{"formula": "BiAsTeSe2", "sg": "R3m", "xc": "optB88-vdW", "energy of formation [eV/atom]": -0.2}
{"formula": "NaAcS2", "sg": "R-3m", "xc": "r2SCAN", "bulk modulus [GPa]": 37}
{"formula": "ScHfN2", "sg": "P63/mmc", "case": "start: r²SCAN", "xc": "G₀W₀@r2SCAN", "lifetime of electrons at 2 eV by G0W0 [fs]": 7.5, "inelastic mean free path of electrons at 2 eV by G0W0 [nm]": 2.6, "lifetime of holes at 2 eV by G0W0 [fs]": 7.8, "inelastic mean free path of holes at 2 eV by G0W0 [nm]": 3.4, "inelastic mean free path of electrons at 5 eV by G0W0 [nm]": 0.7}
{"formula": "tetragonal Ag2HgSnTe4", "sg": "I-42m", "xc": "Boltzmann equation in r2SCAN+rVV10", "remark": "without scattering by electrons", "ratio of the best direction's lattice thermal conductivity to the worst's at 300 K by the Boltzmann equation in r2SCAN": 1.03, "lattice thermal conductivity in its worst direction at 300 K by the Boltzmann equation in r2SCAN [W/(m K)]": 0.70, "mean lattice thermal conductivity in r2SCAN with dispersion forces at 300 K [W/(m K)]": 0.713}
{"formula": "cubic boron monoarsenide", "sg": "F-43m", "measured": "band gap 1.82 eV (zincblende)", "xc": "TASK", "theoretical band gap [eV]": 1.6}
{"formula": "Zr3RhO", "sg": "Cmcm", "xc": "r2SCAN", "remark": "without scattering by electrons; metallic, and in good metals electrons carry most of the heat; the lattice part leaves out scattering by electrons, so may be too high", "lattice thermal conductivity along a at 300 K by the Boltzmann equation in r2SCAN [W/(m K)]": 5.00, "lattice thermal conductivity along b at 300 K by the Boltzmann equation in r2SCAN [W/(m K)]": 3.37, "lattice thermal conductivity along c at 300 K by the Boltzmann equation in r2SCAN [W/(m K)]": 4.58, "mean lattice thermal conductivity with one isotope of each element at 300 K by the Boltzmann equation in r2SCAN [W/(m K)]": 4.38, "lattice thermal conductivity in its best direction at 300 K by the Boltzmann equation in r2SCAN [W/(m K)]": 5.00}
{"formula": "Sr2Pt4In3", "sg": "Cmce", "xc": "isotropic Eliashberg theory in r2SCAN", "superconducting temperature by isotropic Eliashberg theory [K]": 0.2}
{"formula": "(112)-oriented tetragonal CaZnF4 surface", "sg": "I41/a", "xc": "r2SCAN+rVV10", "ionization energy [eV]": 8.4}